{"formula": "pyridine adsorbed on hydroxylated wurtzite ZnO(0001), with 5.6 bridging OH per nm²", "case": "non-dissociative adsorption, θ = 0.92 nm⁻²", "xc": "r2SCAN+rVV10", "remark": "the slab has an unscreened polarization field; a bond of the surface opens", "shortest bond from adsorbate N to surface Zn [Å]": 2.12}